Simulation summary

CuPN2 [I-42d], Fe substituting for Cu, 1 in 8 / r2SCAN / lattice parameter a 4.463 angstrom / cell parameter along the c axis 7.701 angstrom / average distance from the dopant site to its 4 nearest neighbors 2.098 angstrom / change in average atomic volume 0.227 %
elpasolite K2NaCrF6 / r2SCAN / lattice parameter a 8.234 angstrom; vs experimental value: a = 8.275 Å (elpasolite)
La2Pt3AgGe4 [C222], Ga_Ge center (site 3 of 3), 1 in every 12 substituted / r2SCAN / lattice parameter a 6.257 angstrom / b-axis lattice constant 6.274 angstrom / cell parameter along the c axis 10.09 angstrom / average distance from the dopant site to its 5 nearest neighbors 2.580 angstrom / change in average atomic volume 0.066 %
BaPt2P3 [P21/c], Co_Pt center (site 1 of 3), 1 in every 8 substituted / r2SCAN / lattice parameter a 8.272 angstrom / b-axis lattice constant 5.768 angstrom / cell parameter along the c axis 11.77 angstrom / average distance from the dopant site to its 4 nearest neighbors 2.224 angstrom / change in average atomic volume -0.910 %
SrFe2Se4 [I4/m] / r2SCAN / lattice parameter a 7.996 angstrom / cell parameter along the c axis 5.428 angstrom / crystallographic density Dx 4.930 g/cm³ / mean distance to the closest neighbouring atom 2.474 angstrom / mean nearest-neighbour (NN) distance of strontium for a coordination number of 12 3.640 angstrom
KHS [Cmcm], As_S center, 1 in every 8 substituted / HSE06 / lattice parameter a 4.705 angstrom / b-axis lattice constant 7.145 angstrom / cell parameter along the c axis 8.545 angstrom / average distance from the dopant atom to the nearest neighboring atom 1.533 angstrom / change in average atomic volume 2.797 %
Ti3CuAl2 [P2/m], Mn_Cu center, 1 in every 4 substituted / r2SCAN / lattice parameter a 4.790 angstrom / b-axis lattice constant 5.593 angstrom / cell parameter along the c axis 6.856 angstrom / average distance from the dopant site to its 12 nearest neighbors 2.731 angstrom / change in average atomic volume -0.394 %
Ruddlesden-Popper Sr2TiO4 [I4/mmm], Br_O center (next to 1 Ti), 1 in every 20 substituted / r2SCAN / lattice parameter a 3.922 angstrom / cell parameter along the c axis 12.91 angstrom / average distance from the dopant atom to the nearest neighboring atom 2.688 angstrom / change in average atomic volume 4.370 %